First-principles data

r²SCAN gives the (001) facet of orthorhombic NiTiSc [Pnma] (14.7 Å film) a surface energy σ of 1.91 J m-2.
r²SCAN gives the neutral Ga vacancy (V_Ga) (next to 1 In and 3 Te) in a sheet of Ga3In3STe5 (60-atom cell) (remark: doubtful) a CBM depth below vacuum of 5.15 eV.
PBEsol gives the (101) surface of V4Fe5Al [P4/mmm] (11.1 Å film) (remark: doubtful) a surface energy σ of 3.21 J m-2.
r²SCAN gives orthorhombic Ni3PtCoFeV2 [Imm2] a DOS near EF (about ±0.4 eV) of 0.733 states/eV per atom, an electron spin polarization in an energy window around EF of -7.88 %, a maximum site-projected spin moment of 3.140 Bohr magnetons and a mixing energy relative to V2Fe2PtNi3 and V2Co2PtNi3 in the I4mm structure of -24.45 meV per atom.
PBEsol gives substitutional S on the P site (S_P) in monoclinic trimolybdenum phosphide [C2] (1 in 8) a ΔE_sub of 0.85 eV.
PBEsol gives tetragonal ZrHfSiGeO8 [I-4m2] an incompressibility of 218 GPa.
LDA predicts that orthorhombic Sn2Cu2Pd3Ni [Pmmm] (remark: doubtful: it includes the strain energy of another functional's geometry) has a formation energy of -0.25 eV atom⁻¹.
HSE06 gives a (110)-oriented film of SnPtSc (about 9 Å thick) a WF of 3.75 eV.
PBEsol+SOC predicts that Ti substituting for In in a sheet of InSbSe3 (1 in 4) (remark: doubtful) has a total spin magnetic moment of the cell of 0.333 Bohr magnetons, a maximum site-projected spin moment of 0.212 Bohr magnetons and a largest orbital moment magnitude on any atom of 0.011 Bohr magnetons.
HSE06 predicts that substitutional Zr on the Ca site (Zr_Ca) (8-fold site) in triclinic Zn3RhCa3 [P-1] (1 in 12) has a ΔE_sub of 0.09 eV.
r²SCAN gives tetragonal ZnCd2SeTe2 [I-4m2] a formation energy of -0.62 eV atom⁻¹.
GW (G0W0@HSE06) predicts that orthorhombic Ge2TiSiO8 [Pmmm] has a calculated E_gap of 3.89 eV.
r²SCAN predicts that F substituting for N in Ti4N [Cmmm] (1 in 6) has a DOS near EF (about ±0.4 eV) of 0.723 states/eV per atom.
PBEsol gives a neutral Pt antisite on the Y site (Pt_Y) in tetragonal AgPt9Y2 [P4/mmm] (24-atom cell, from the pure elements) (remark: doubtful) a ΔEf of 4.24 eV.
PBEsol predicts that substitutional Au on the Co site (Au_Co) in rhombohedral AlCu6Co [R-3m] (1 in 4) has a lattice parameter a of 4.049 Å, a cell length c of 19.94 Å, an avg. dopant–NN distance (8 neighbors) of 2.557 Å and a change in average atomic volume of 2.054 %.
PBEsol gives Au substituting for Ni (6-fold site) in LaNiIn [P31m] (1 in 9) a DOS near EF (about ±0.4 eV) of 0.701 states/eV per atom.
HSE06 predicts that Ti substituting for V in GaVO4 [Cmcm] (1 in 6) has a calculated largest energy gap near the Fermi level of 3.811 eV, a calculated highest occupied to lowest unoccupied eigenvalue gap of 0.463 eV, a total spin magnetic moment of the cell of 1 Bohr magnetons and a maximum site-projected spin moment of 0.389 Bohr magnetons.
HISS gives a two-dimensional crystal of monoclinic bismuth sulfobromide [P21/m] (1 layer) an E_vac − E_VBM of 7.39 eV.
r²SCAN predicts that substitutional Mo on the Sc site (Mo_Sc) (site 1 of 3) in monoclinic HfSc5N6 [C2/m] (1 in 15) has a lattice parameter a of 5.490 Å, a cell length b of 9.528 Å, a cell length c of 5.493 Å, an avg. dopant–NN distance (6 neighbors) of 2.270 Å and a change in average atomic volume of -0.872 %.
TM gives substitutional Pb on the Ca site (Pb_Ca) in orthorhombic InCaSrN [Cmcm] (1 in 8) a DOS near EF (about ±0.4 eV) of 0.331 states/eV per atom.
LDA gives substitutional Al on the Zn site (Al_Zn) in cubic Zn2Ti3O [P4132] (1 in 8) a DOS near EF (about ±0.4 eV) of 0.813 states/eV per atom.
HSE06 predicts that the (001) facet of orthorhombic barium triselenide [Cmcm] (14.6 Å film) has a CBM depth below vacuum of 3.50 eV.
HLE16 gives substitutional Fe on the Si site (Fe_Si) in monoclinic HgAg2SiS3Se [Cm] (1 in 4) (remark: doubtful: the moment doesn't fit the electron count, so bands are partly filled on this k-mesh) a total spin magnetic moment of the cell of 5 Bohr magnetons and a maximum site-projected spin moment of 3.556 Bohr magnetons.
r²SCAN gives orthorhombic SnW3V2 [Cmmm] a density of 13.64 g/cm³, an average nearest-neighbor distance ⟨dNN⟩ of 2.687 Å, a lattice parameter a of 4.371 Å, a cell length b of 13.07 Å, a cell length c of 3.291 Å and an average distance d_avg from V to the 8 nearest atoms of 2.712 Å.